Simulation summary

Crystal & Case & Theory & Remark & Result \\
\hline
gaseous BH2I & name: iodoborane & ωB97M-V//ωB97X-D3(BJ) & - & contribution of iodine 5p atomic orbitals to the molecular orbital that loses an electron on vertical ionization 92 %; contribution of hydrogen 1s atomic orbitals to the molecular orbital that loses an electron on vertical ionization 8 %; root-mean-square orbital radius r_rms of the electron removed by vertical ionization 1.6 Å \\
gaseous InMeI2 & name: diiodo(methyl)indium & ωB97M-V//ωB97X-D3(BJ) & - & contribution of iodine 5p atomic orbitals to the molecular orbital that loses an electron on vertical ionization 96 %; root-mean-square orbital radius r_rms of the electron removed by vertical ionization 2.1 Å \\
gaseous NiHI & name: hydridoiodonickel & ωB97M-V//ωB97X-D3(BJ) & - & contribution of iodine 5p atomic orbitals to the molecular orbital that loses an electron on vertical ionization 96 %; root-mean-square orbital radius r_rms of the electron removed by vertical ionization 1.5 Å \\
gaseous SiBrI & name: bromoiodosilylene & ωB97M-V//ωB97X-D3(BJ) & - & contribution of iodine 5p atomic orbitals to the molecular orbital that loses an electron on vertical ionization 36 %; contribution of silicon 3s atomic orbitals to the molecular orbital that loses an electron on vertical ionization 23 %; contribution of silicon 3p atomic orbitals to the molecular orbital that loses an electron on vertical ionization 21 %; contribution of bromine 4p atomic orbitals to the molecular orbital that loses an electron on vertical ionization 17 %; root-mean-square orbital radius r_rms of the electron removed by vertical ionization 2.2 Å \\
gaseous SiHFClI & name: chlorofluoroiodosilane & ωB97M-V//ωB97X-D3(BJ) & - & contribution of iodine 5p atomic orbitals to the molecular orbital that loses an electron on vertical ionization 92 %; contribution of chlorine 3p atomic orbitals to the molecular orbital that loses an electron on vertical ionization 5 %; root-mean-square orbital radius r_rms of the electron removed by vertical ionization 1.6 Å \\
gaseous BF2I & name: difluoroiodoborane & ωB97M-V//ωB97X-D3(BJ) & - & contribution of iodine 5p atomic orbitals to the molecular orbital that loses an electron on vertical ionization 95 %; root-mean-square orbital radius r_rms of the electron removed by vertical ionization 1.5 Å \\
gaseous ZnFI & name: fluoroiodozinc & ωB97M-V//ωB97X-D3(BJ) & - & contribution of iodine 5p atomic orbitals to the molecular orbital that loses an electron on vertical ionization 98 %; root-mean-square orbital radius r_rms of the electron removed by vertical ionization 1.5 Å \\
gaseous NiOI & name: iodooxonickel & ωB97M-V//ωB97X-D3(BJ) & spin-contaminated & contribution of iodine 5p atomic orbitals to the molecular orbital that loses an electron on vertical ionization 96 %; root-mean-square orbital radius r_rms of the electron removed by vertical ionization 1.5 Å \\
gaseous InCl2I & name: dichloroiodoindium & ωB97M-V//ωB97X-D3(BJ) & - & contribution of iodine 5p atomic orbitals to the molecular orbital that loses an electron on vertical ionization 94 %; root-mean-square orbital radius r_rms of the electron removed by vertical ionization 1.6 Å \\
gaseous Ta(NEt)I3 & name: (ethylimido)triiodotantalum & ωB97M-V//ωB97X-D3(BJ) & - & contribution of iodine 5p atomic orbitals to the molecular orbital that loses an electron on vertical ionization 53 %; contribution of nitrogen 2p atomic orbitals to the molecular orbital that loses an electron on vertical ionization 33 %; contribution of tantalum 5d atomic orbitals to the molecular orbital that loses an electron on vertical ionization 6 %; contribution of hydrogen 1s atomic orbitals to the molecular orbital that loses an electron on vertical ionization 5 %; root-mean-square orbital radius r_rms of the electron removed by vertical ionization 2.5 Å \\
gaseous SiFClBrI & name: bromochlorofluoroiodosilane & ωB97M-V//ωB97X-D3(BJ) & - & contribution of iodine 5p atomic orbitals to the molecular orbital that loses an electron on vertical ionization 85 %; contribution of bromine 4p atomic orbitals to the molecular orbital that loses an electron on vertical ionization 11 %; root-mean-square orbital radius r_rms of the electron removed by vertical ionization 1.9 Å \\
gaseous IBr & name: iodine monobromide & ωB97M-V//ωB97X-D3(BJ) & - & contribution of iodine 5p atomic orbitals to the molecular orbital that loses an electron on vertical ionization 71 %; contribution of bromine 4p atomic orbitals to the molecular orbital that loses an electron on vertical ionization 29 %; root-mean-square orbital radius r_rms of the electron removed by vertical ionization 1.8 Å \\